Simulation summary

At the LAK on r²SCAN geometries level, an O atom (bonded to 2 In and 1 Zn; 2.67 Å from the defect) at an O vacancy (charge 0; the missing O was bonded to 3 In and 1 Zn; nearest metals In at 1.5 Å, In at 2.0 Å, Zn at 2.8 Å, In at 2.8 Å and In at 3.3 Å) in low-density amorphous structure of InGaZnO₄ at 5.24 grams per cubic centimetre (remark: such values missed their lab check; a learned potential made the glass) shows an oxygen-17 quadrupolar coupling C_Q of 4.58 MHz.